We ran DFT-r2SCAN on KCuHfS3 (Cmcm) and found that its mass per unit volume is 4.89 g cm⁻³ and its atomisation energy per atom is 4.81 eV atom⁻¹.

We ran r2SCAN+U+rVV10 on dehydrated dioptase (CuSiO₃) and found that its mass per unit volume is 2.99 g cm⁻³ and its formation energy with respect to competing phases is 62 meV atom⁻¹.

We ran r2SCAN+rVV10 on MgCdS₂ (Pna2₁) and found that its mass per unit volume is 3.52 g cm⁻³, its formation energy with respect to competing phases is 25 meV atom⁻¹ and its atomisation energy per atom is 3.54 eV atom⁻¹.

When TlBe₃₁PTe₃₁ (Cm) is calculated with DFT-r2SCAN, the mass per unit volume is 5.07 g cm⁻³, the formation energy with respect to competing phases is 26 meV atom⁻¹ and the atomisation energy per atom is 3.46 eV atom⁻¹.

When BaIr₂C (P4/mmm) is calculated with DFT-r2SCAN, the mass per unit volume is 10.63 g cm⁻³, the formation energy with respect to competing phases is 139 meV atom⁻¹, the atomisation energy per atom is 6.11 eV atom⁻¹ and the Fermi-level density of states is 0.42 per eV per atom.

When Ni₁₃Pd₃B (R3̄m) is calculated with DFT-r2SCAN, the mass per unit volume is 9.57 g cm⁻³, the formation energy with respect to competing phases is 90 meV atom⁻¹, the atomisation energy per atom is 4.63 eV atom⁻¹ and the Fermi-level density of states is 1.11 per eV per atom.

When CsRh₁₀Al₈Te₂ (I4/mmm) is calculated with DFT-r2SCAN, the mass per unit volume is 7.69 g cm⁻³, the formation energy with respect to competing phases is 4 meV atom⁻¹, the atomisation energy per atom is 5.24 eV atom⁻¹ and the Fermi-level density of states is 0.31 per eV per atom.

When Mg₂NiZn₃ (R3̄m) is calculated with DFT-HSE06, the mass per unit volume is 5.46 g cm⁻³ and the formation energy with respect to competing phases is -46 meV atom⁻¹.

When TiGe (Fm3̄m) is calculated with DFT-r2SCAN, the mass per unit volume is 5.78 g cm⁻³, the formation energy with respect to competing phases is 122 meV atom⁻¹, the atomisation energy per atom is 4.82 eV atom⁻¹ and the Fermi-level density of states is 0.23 per eV per atom. Experiment gives TiGe (orthorhombic, Pmm2) a density of 5.86 g/cm³.

We ran rev-vdW-DF2 on K₃Zn₂As₂ (R3̄m) and found that its mass per unit volume is 2.97 g cm⁻³, its formation energy with respect to competing phases is 55 meV atom⁻¹ and its Fermi-level density of states is 0.16 per eV per atom.

We ran DFT-r2SCAN on Mn3N4 (Pnma) and found that its mass per unit volume is 5.49 g cm⁻³, its formation energy with respect to competing phases is 185 meV atom⁻¹, its atomisation energy per atom is 4.44 eV atom⁻¹ and its Fermi-level density of states is 0.19 per eV per atom.

We ran r2SCAN+rVV10 on WSeS (Pnnm) and found that its mass per unit volume is 8.40 g cm⁻³, its formation energy with respect to competing phases is -1 meV atom⁻¹ and its atomisation energy per atom is 5.49 eV atom⁻¹.

We ran r2SCAN+rVV10 on K₂₈H₂₆O (R3m) and found that its mass per unit volume is 1.53 g cm⁻³, its formation energy with respect to competing phases is 26 meV atom⁻¹ and its atomisation energy per atom is 1.96 eV atom⁻¹.

When MnTa₃Se₆ (P6₃22) is calculated with r2SCAN+rVV10, the mass per unit volume is 8.69 g cm⁻³, the formation energy with respect to competing phases is -7 meV atom⁻¹, the atomisation energy per atom is 5.43 eV atom⁻¹ and the Fermi-level density of states is 0.31 per eV per atom.

We ran r2SCAN+rVV10 on CdBe₂S₃ (Cmc2₁) and found that its mass per unit volume is 3.65 g cm⁻³, its formation energy with respect to competing phases is 22 meV atom⁻¹ and its atomisation energy per atom is 4.12 eV atom⁻¹.

We ran DFT-r2SCAN on ZrRhAs (P63mc) and found that its mass per unit volume is 8.12 g cm⁻³ and its atomisation energy per atom is 5.77 eV atom⁻¹.